Calculated properties

formula; symmetry; theory; volume [Å³ per atom]
AuAlTe2; R3m; SevenNet-0 (machine-learned potential); 31.3
SnGe3F8; C2; SevenNet-0 (machine-learned potential); 17.6
YFeNiSi2; I-4m2; PET-OMat-S (machine-learned potential); 14.8
SnGe2SiO8; Pm; MACE-MPA-0+D3(BJ) (machine-learned potential); 9.8